Calculated properties

Formula & System & Theory & Remark & Core-level Si 2p binding-energy shift (relative to the mean line inside the Si without the defect) [eV] & Initial-state part of the Si 2p shift (relative to the mean line inside the Si without the defect) [eV] & Final-state (screening) part of the Si 2p shift (relative to the mean line inside the Si without the defect) [eV] \\
\hline
crystalline Si(001) with a nitrided SiO2 overlayer & Si atom (bonded to 1 H at 1.50 Å, 1 N at 1.75 Å and 2 Si at 2.33 to 2.35 Å; bonded to the added H; 1.3 Å into the Si from the interface) at a regular Si-Si bond with added H (charge -1; 1.2 Å into the Si from the interface) in a stack & PBEsol ΔSCF on HSE06 geometries & atoms' shifts narrowly missed their lab check; one small model of the interface; atoms move off their sites; the frozen core made Si's shifts 12% too large in test molecules & 0.30 & -0.15 & 0.45 \\